| Formula | Case | Theory | Remark | Stable charge state at the VBM of Al$_{0.25}$Ga$_{0.75}$N [e] | Stable charge state at the CBM of Al$_{0.25}$Ga$_{0.75}$N [e] |
|---|---|---|---|---|---|
| an N vacancy near the interface of Al2O3 on Al0.25Ga0.75N(0001) | 6.1 Å into the Al0.25Ga0.75N from interface 2, the N face, (000-1), of Al0.25Ga0.75N against Al2O3, at a site bonded to 1 Al + 3 Ga | TASK | one site in one model; shallow levels aren't counted | 3 | -1 |